Simulation summary

## (11-26)-oriented CaPa2CO4 surface (space group R-3m, rhombohedral)
r2SCAN results
surface energy per unit area: 1.09 J/m2

## LiCa2ICl3F (space group P-1, triclinic)
r2SCAN+rVV10 results
shear modulus G: 5 GPa
Young's modulus: 14 GPa

## CdSeS (space group Pca21)
r2SCAN results
formation energy per atom: -0.47 eV atom⁻¹

## KBa4O4 (space group I4/m)
r2SCAN results
formation energy per atom: -2.36 eV atom⁻¹

## Tl3TaO4 (space group Imm2, orthorhombic)
HSE06 results
calculated smallest direct gap: 3.85 eV
calculated SOC-corrected band gap: 3.21 eV

## (100)-oriented UHf3C4 surface (space group Pm-3m, cubic)
RPBE results
E_ads(N) from RPBE: -0.58 eV

## (0001)-oriented Mg6Ni3Zn2InSb3Te6 surface (space group P3m1, trigonal)
RPBE results
E_ads(H) from RPBE: 0.12 eV

## Ni5Ga2P (space group Cmmm, orthorhombic)
r2SCAN results
formation energy per atom: -0.30 eV atom⁻¹

## Mo24Se31 (space group R3)
r2SCAN results
formation energy per atom: -0.57 eV atom⁻¹

## (011)-oriented MnFe2B surface (space group Pnma, orthorhombic)
r2SCAN results
surface energy per unit area: 2.54 J/m2

## Ru2AsP (space group P2_1/m, monoclinic)
r2SCAN+rVV10 results
shear modulus G: 96 GPa
Young's modulus: 249 GPa

## Ni2GaSi3 (space group P4_2/mcm, tetragonal)
r2SCAN results
formation energy per atom: -0.38 eV atom⁻¹

## GaAl4P5 (space group P2_1, monoclinic)
r2SCAN results
calculated bandgap: 2.15 eV

## (001)-oriented Fe2Pd2PtAl surface (space group P2/m, monoclinic)
r2SCAN results
surface energy per unit area: 1.58 J/m2

## CdZn2BeS4 (space group I-42m)
HSE06 results
calculated bandgap: 3.53 eV

## Ag5Hf2F13 (space group P1)
r2SCAN+rVV10 results
K_0: 42 GPa

## PmScO3 (space group Pnma, orthorhombic)
r2SCAN results
formation energy per atom: -3.83 eV atom⁻¹

## AlTi15O32 (space group I-4m2, tetragonal)
r2SCAN results
formation energy per atom: -3.27 eV atom⁻¹

## Y3FeO6 (space group Cmc21)
r2SCANh results
calculated smallest direct gap: 4.22 eV
calculated SOC-corrected band gap: 3.85 eV
density ρ: 5.25 g cm⁻³
ΔE vs. competing phases: 11 meV/atom

## ThP2O7 (space group Cmcm)
r2SCAN results
K_0: 31 GPa

## (101)-oriented Yb3SiO surface (space group Pnma, orthorhombic)
r2SCAN+rVV10 results
surface energy per unit area: 1.14 J/m2

## Pb5Sn5Se9S (space group P4/m)
vdW-DF3-opt2 results
net spin moment: 0.00 μB/atom

## Mn5B2As (space group I4/mcm, tetragonal), elements: metals
r2SCAN results
E_form of the lowest-energy stoichiometric antisite pair: 2.22 eV

## Ni4Zn3Ge (space group Im-3m, cubic)
r2SCAN results
atomic volume: 11.7 Å³ per atom